DFT results

At the LAK on r2SCAN geometries level, a Ga atom (bonded to 4 O; to 5 O without the defect; 3.11 Å from the defect) at interstitial H (charge -1; as a hydroxyl; nearest metals Ga at 2.4 Å, Ga at 2.5 Å, Ga at 2.6 Å, Ga at 3.1 Å and Ga at 3.2 Å) in a-Ga-Zn-O (cation ratio Ga:Zn = 5:1) (remark: such values missed their lab check; a learned potential made the glass; metals trap two of the electrons; includes a lasting rearrangement of the glass; the sign means little, as η is near 1) shows a quadrupole coupling C_Q of ⁷¹Ga of 23.0 MHz.

According to DFT-r2SCAN, a Ga atom (bonded to 4 O; 1.90 Å from the defect) at an O vacancy (charge +2; the missing O was bonded to 2 Ga and 1 Zn; nearest metals Ga at 1.9 Å, Zn at 2.6 Å, Ga at 2.6 Å, Ga at 3.3 Å and Zn at 3.4 Å) in amorphous InGaZnO_x (In/Ga/Zn molar ratio 1/3/2) (remark: such values missed their lab check; a learned potential made the glass) has a quadrupole coupling C_Q of ⁷¹Ga of 17.5 MHz and a field-gradient asymmetry η of 0.84.